compound; system; functional; remark; result
isolated system of one neutral beryllium atom and one neutral platinum atom; spin-polarized (unrestricted), lowest state found; scalar-relativistic r2SCAN; -; "⟨S²⟩(R = 0.15 Å) 2.00; ⟨S²⟩(R = 0.2 Å) 2.00; ⟨S²⟩(R = 0.25 Å) 2.00; ⟨S²⟩(R = 0.3 Å) 0.00; ⟨S²⟩(R = 0.35 Å) 0.00; ⟨S²⟩(R = 0.4 Å) 0.00"
gaseous NtBu; name: tert-butylnitrene; PBE0-D3(BJ)//ωB97X-D3(BJ); this method's mean absolute error is over its lab check's limit; electron affinity E(optimized neutral) − E(optimized anion) 0.20 eV